{"formula": "Mn adatom on a free-standing 1H-WS2 monolayer with a nearest-neighbour S divacancy in the top layer", "xc": "rev-vdW-DF2 on r2SCAN+rVV10 geometries", "remark": "not checked against measurements; assumes that the spin changes freely", "crossing barrier from the upper face to the lower face, with the landed adatom as initial state [eV]": 3.35, "through-sheet diffusion barrier from below, starting at the landing site [eV]": 1.29}
{"formula": "one Cr atom on free-standing nanoporous graphene with a H-terminated one-ring pore (6 C atoms removed, 6 rim atoms each bonded to one H)", "xc": "rev-vdW-DF2 on r2SCAN+rVV10 geometries", "remark": "not checked against measurements; assumes that the spin changes freely", "trans-sheet penetration energy barrier measured from the as-landed position [eV]": 1.20}
{"formula": "single Ga adatom on a free-standing h-BN monolayer containing a single N vacancy", "xc": "HSE06+rVV10 on r2SCAN+rVV10 geometries", "remark": "not checked against measurements", "crossing barrier from the upper face to the lower face, with the landed adatom as initial state [eV]": 3.56, "through-sheet diffusion barrier from below, starting at the landing site [eV]": 3.56}
{"formula": "one Pb atom on free-standing monolayer 1T-ZrS2 with two S vacancies, one in each face and as close as they can be", "xc": "r2SCAN+rVV10", "remark": "not checked against measurements; may not be converged; the empty opening is metastable; assumes that the spin changes freely", "trans-sheet penetration energy barrier measured from the as-landed position [eV]": 1.12}